Task: estimate the r2SCAN on r2SCAN+rVV10 geometries result for intact adsorbed 2,2,6,6-tetramethyl-3,5-heptanedione (enol) on hydroxylated α-cristobalite SiO2(101) (single silanols, 4.9 OH/nm²) (at a coverage of 0.61/nm²).
Answer: shift of the vacuum level by the adsorbate (relative to the adsorbate-free surface) -0.71 eV